Calculated properties

Q: What does HSE give for a (001) slab of pentamagnesium digallide (space group C2/c) (11.3 Å film) (remark: doubtful: it includes the strain energy of another functional's geometry)?
A: The surface formation energy is 0.80 J/m^2.

Q: What does GGA-PBEsol give for a (110) slab of BaScAuS3 (space group Cmcm) (7.6 Å film)?
A: The surface formation energy is 0.49 J/m^2.

Q: What does r2SCAN+SOC give for a (11-20) slab of IrB3 (space group P63/mmc) (4.4 Å film) (remark: doubtful: it includes the strain energy of another functional's geometry)?
A: The surface formation energy is 2.09 J/m^2.

Task: estimate the r²SCAN result for a (010) slab of barium cobaltite (space group Cmcm) (9.6 Å film).
Answer: surface formation energy 0.68 J/m^2

Task: estimate the PET-OMat-S (machine-learned potential) result for a (10-11) slab of CaSn2Bi2 (space group R-3m) (11.6 Å film).
Answer: surface formation energy 0.61 J/m^2

Task: estimate the HSE result for a (11-20) slab of Cd5S3Te2 (space group R3m) (8.6 Å film).
Answer: surface formation energy 0.23 J/m^2

Q: What does GGA-PBEsol give for a (100) slab of tetragonal CsAuBr3 perovskite (space group I4/mmm) (15.3 Å film)?
A: The surface formation energy is 0.14 J/m^2.

Q: What does EAM (force field) give for a (0001) slab of CoNi2 (space group P-3m1) (6.0 Å film)?
A: The surface formation energy is 1.80 J/m^2.

Q: What does vdW-DF3-opt1 give for the (110) surface of Zr4MnRh3 (space group P4/mmm) (9.1 Å film) (remark: doubtful: it includes the strain energy of another functional's geometry)?
A: The surface formation energy is 1.90 J/m^2.

Q: What does r²SCAN give for a (110) slab of Sc2RuSn (space group P4/mmm) (6.8 Å film)?
A: The surface formation energy is 1.42 J/m^2.

Q: What does GGA-PBEsol give for a (0001) slab of Pd2SnSe3 (space group P-3m1) (5.0 Å film)?
A: The surface formation energy is 0.42 J/m^2.

Q: What does HISS give for a (10-10) slab of Y3IrPd2Al3 (space group P-62m) (12.1 Å film) (remark: doubtful: it includes the strain energy of another functional's geometry)?
A: The surface formation energy is 1.35 J/m^2.

Q: What does HSE give for a (0001) slab of La2Pd6B (space group R-3m) (10.3 Å film) (remark: doubtful: it includes the strain energy of another functional's geometry)?
A: The surface formation energy is 0.90 J/m^2.

Task: estimate the r²SCAN result for a (110) slab of tantalum dioxide (space group I41/a) (10.2 Å film).
Answer: surface formation energy 1.07 J/m^2

Q: What does HSE give for a (100) slab of ZrRuPdGa (space group I-4m2) (8.4 Å film) (remark: doubtful: it includes the strain energy of another functional's geometry)?
A: The surface formation energy is 2.00 J/m^2.

Task: estimate the HSE result for a (110) slab of YRhGe (space group Pnma) (3.6 Å film) (remark: doubtful: it includes the strain energy of another functional's geometry).
Answer: surface formation energy 1.57 J/m^2

Q: What does HSE give for a (11-20) slab of SnGe4S4Te (space group R3m) (5.8 Å film) (remark: doubtful: it includes the strain energy of another functional's geometry)?
A: The surface formation energy is 0.21 J/m^2.

Q: What does PET-MAD-S 1.6 (machine-learned potential) give for a (110) slab of calcium hexafluorotitanate (space group Fm-3m) (11.6 Å film)?
A: The surface formation energy is 0.57 J/m^2.

Q: What does HSE give for a (100) slab of PdAuAg4 (space group C2/m) (8.5 Å film) (remark: doubtful: it includes the strain energy of another functional's geometry)?
A: The surface formation energy is 0.95 J/m^2.

Task: estimate the HSE result for a (110) slab of Ag2SnTe3 (space group Cmc21) (20.2 Å film).
Answer: surface formation energy 0.22 J/m^2

Task: estimate the rev-vdW-DF2 result for a (11-20) slab of RuIr (space group P-6m2) (5.4 Å film) (remark: doubtful: it includes the strain energy of another functional's geometry).
Answer: surface formation energy 3.69 J/m^2

Task: estimate the CHGNet 0.3.0 (machine-learned potential) result for a (11-20) slab of La2ZnCrO6 (space group R-3) (8.3 Å film).
Answer: surface formation energy 0.62 J/m^2

Task: estimate the r2SCAN+SOC result for a (11-20) slab of MgPb2Sn2S5 (space group R3m) (8.0 Å film) (remark: doubtful: it includes the strain energy of another functional's geometry).
Answer: surface formation energy 0.14 J/m^2

Task: estimate the r²SCAN result for the (0001) surface of In2Te (space group P-3m1) (22.1 Å film).
Answer: surface formation energy 0.30 J/m^2

Task: estimate the GGA-PBEsol result for the (101) surface of La2Hf2O5Se2 (space group I4/mmm) (8.0 Å film).
Answer: surface formation energy 0.93 J/m^2

Q: What does MACE-MPA-0 (machine-learned potential) give for a (11-20) slab of Cs5CuBi2 (space group R-3m) (6.4 Å film)?
A: The surface formation energy is 0.08 J/m^2.

Q: What does DFT-LDA give for a (010) slab of NaMoO3F (space group P21/m) (7.4 Å film) (remark: doubtful: it includes the strain energy of another functional's geometry)?
A: The surface formation energy is 0.45 J/m^2.

Q: What does MACE-MPA-0 (machine-learned potential) give for a (100) slab of SrPt2GaAl (space group I-4m2) (4.2 Å film)?
A: The surface formation energy is 0.96 J/m^2.

Q: What does sX-LDA give for a (010) slab of InGa2P2Sb (space group Cm) (4.1 Å film) (remark: doubtful: it includes the strain energy of another functional's geometry)?
A: The surface formation energy is 0.60 J/m^2.

Task: estimate the GGA-PBEsol result for a (11-20) slab of CaCoNi2Ga4 (space group R-3m) (4.0 Å film).
Answer: surface formation energy 1.37 J/m^2

Q: What does MACE-MPA-0 (machine-learned potential) give for a (100) slab of Pd13Si2 (space group P-1) (9.7 Å film)?
A: The surface formation energy is 1.55 J/m^2.

Task: estimate the MS-PBEl result for a (101) slab of BaPd4Ge4 (space group I4/m) (8.3 Å film) (remark: doubtful: it includes the strain energy of another functional's geometry).
Answer: surface formation energy 0.80 J/m^2